DFT results

Within DFT (r2SCAN), NaIn$_3$ (space group C2/m, no. 12) is found to have a mass density of 5.30 g cm⁻³, a ΔE vs. competing phases of -13 meV atom⁻¹, a cohesive energy of 2.27 eV per atom and a DOS at E$_F$ of 0.21 per eV per atom. Ca$_3$RuCu$_2$ (space group Cmcm, no. 63) was studied in DFT (r2SCAN), where its mass density equals 4.05 g cm⁻³, its ΔE vs. competing phases equals 35 meV atom⁻¹, its cohesive energy equals 3.43 eV per atom and its DOS at E$_F$ equals 0.44 per eV per atom. Within DFT (r2SCAN), NaBeSb (space group P2$_1$3, no. 198) is found to have a mass density of 3.56 g cm⁻³ and a cohesive energy of 2.62 eV per atom. In experiments on NaBeSb (Ni2In type, P63/mmc), the density is 3.71 g/cm³ (directly measured density). Within DFT (r2SCAN), NiCr$_2$S$_4$ (space group C2/m, no. 12) is found to have a mass density of 4.28 g cm⁻³ and a cohesive energy of 4.24 eV per atom. Within DFT (PBEsol), CrMnIr$_4$ (space group Pmmn, no. 59) is found to have a mass density of 18.36 g cm⁻³, a ΔE vs. competing phases of 113 meV atom⁻¹ and a DOS at E$_F$ of 0.93 per eV per atom. Within r2SCAN+rVV10, ordered In$_{0.5}$Ga$_{0.5}$Sb$_2$ (space group Cm, no. 8) is found to have a mass density of 5.95 g cm⁻³, a ΔE vs. competing phases of 26 meV atom⁻¹, a cohesive energy of 2.92 eV per atom and a DOS at E$_F$ of 0.09 per eV per atom. IrV2O6 (space group C2/m) was studied in DFT (r2SCAN), where its mass density equals 7.11 g cm⁻³, its ΔE vs. competing phases equals 31 meV atom⁻¹, its cohesive energy equals 5.78 eV per atom and its DOS at E$_F$ equals 0.35 per eV per atom. Within DFT (r2SCAN), Pd$_8$Si (space group Cmmm, no. 65) is found to have a mass density of 10.78 g cm⁻³, a ΔE vs. competing phases of 9 meV atom⁻¹, a cohesive energy of 4.43 eV per atom and a DOS at E$_F$ of 0.86 per eV per atom. MgHfZn$_2$ (space group Fm$\bar{3}$m, no. 225) was studied in DFT (r2SCAN), where its mass density equals 8.09 g cm⁻³, its ΔE vs. competing phases equals 64 meV atom⁻¹, its cohesive energy equals 2.91 eV per atom and its DOS at E$_F$ equals 0.24 per eV per atom. Within DFT (r2SCAN), Fe$_7$Al (space group C2/m, no. 12) is found to have a mass density of 7.31 g cm⁻³, a ΔE vs. competing phases of -1 meV atom⁻¹, a cohesive energy of 4.64 eV per atom and a DOS at E$_F$ of 0.45 per eV per atom. TiTa$_3$N$_6$ (space group Cm, no. 8) was studied in DFT (r2SCAN), where its mass density equals 9.25 g cm⁻³, its ΔE vs. competing phases equals 38 meV atom⁻¹, its cohesive energy equals 7.10 eV per atom and its DOS at E$_F$ equals 0.08 per eV per atom. Within r2SCAN+rVV10, AsTeCl (space group R3m) is found to have a mass density of 4.87 g cm⁻³, a ΔE vs. competing phases of 2 meV atom⁻¹ and a cohesive energy of 2.70 eV per atom. BaGeO$_2$ (space group Cmcm, no. 63) was studied in DFT (r2SCAN), where its mass density equals 5.01 g cm⁻³, its ΔE vs. competing phases equals 99 meV atom⁻¹ and its cohesive energy equals 5.18 eV per atom. YCF$_7$ (space group P$\bar{3}$, no. 147) was studied in r2SCAN+rVV10, where its mass density equals 2.91 g cm⁻³, its ΔE vs. competing phases equals 97 meV atom⁻¹ and its cohesive energy equals 5.08 eV per atom. Within DFT (r2SCAN), ZrTaN$_3$ (space group Pnma, no. 62) is found to have a mass density of 9.83 g cm⁻³, a cohesive energy of 7.05 eV per atom and a DOS at E$_F$ of 0.08 per eV per atom. CsRbAu2 (space group R-3m) was studied in DFT (r2SCAN), where its mass density equals 5.65 g cm⁻³, its ΔE vs. competing phases equals 67 meV atom⁻¹ and its cohesive energy equals 2.34 eV per atom. NaOsO3 (space group Pnma) was studied in DFT (r2SCAN), where its mass density equals 8.03 g cm⁻³, its ΔE vs. competing phases equals 7 meV atom⁻¹ and its cohesive energy equals 4.98 eV per atom. Within DFT (r2SCAN), TiWSn$_2$ (space group P4/n, no. 85) is found to have a mass density of 9.04 g cm⁻³, a ΔE vs. competing phases of 162 meV atom⁻¹, a cohesive energy of 4.82 eV per atom and a DOS at E$_F$ of 0.47 per eV per atom. Zn$_2$MoO$_5$ (space group C2/c, no. 15) was studied in DFT (r2SCAN), where its mass density equals 4.60 g cm⁻³, its ΔE vs. competing phases equals 123 meV atom⁻¹ and its cohesive energy equals 4.62 eV per atom. Within r2SCAN+rVV10, SnOS (space group Pnma, no. 62) is found to have a mass density of 4.93 g cm⁻³ and a cohesive energy of 4.20 eV per atom. As measured, SnOS (phase not stated) has a density of 5.31 g/cm³ (experimental, not X-ray). Gd$_3$YHf$_3$O$_{11}$ (space group P1, no. 1) was studied in DFT (r2SCAN), where its mass density equals 8.40 g cm⁻³, its ΔE vs. competing phases equals 87 meV atom⁻¹ and its cohesive energy equals 7.31 eV per atom. MnTcO$_4$ (space group I4$_1$md, no. 109) was studied in DFT (r2SCAN), where its mass density equals 5.92 g cm⁻³, its ΔE vs. competing phases equals 10 meV atom⁻¹ and its DOS at E$_F$ equals 0.28 per eV per atom. Within r2SCAN+rVV10, ZnMn$_2$SiS$_5$ (space group Pmn2$_1$, no. 31) is found to have a mass density of 3.46 g cm⁻³, a ΔE vs. competing phases of 33 meV atom⁻¹ and a cohesive energy of 4.14 eV per atom. Within DFT (r2SCAN), TiCr$_3$B$_8$ (space group R3m, no. 160) is found to have a mass density of 5.03 g cm⁻³, a ΔE vs. competing phases of 33 meV atom⁻¹, a cohesive energy of 5.90 eV per atom and a DOS at E$_F$ of 0.27 per eV per atom.